DFT results

an independent-particle absorption spectrum (r2SCAN+rVV10, shifted to HSE06's gap) run on orthorhombic diarsenic pentoxide finished: ε_∞ (IPA) = 3.29, IPA birefringence Δn(0) in the static limit = 0.027, n(0) (IPA) = 1.81, Abbe number V_d = 42.2, polarization anisotropy of the absorption onset = 0.19 eV, calculated absorption onset relative to the band gap = 0.77 eV
r2SCAN+D4 run on (PCl4)(TeCl5) (#85) finished: calculated E_gap = 1.57 eV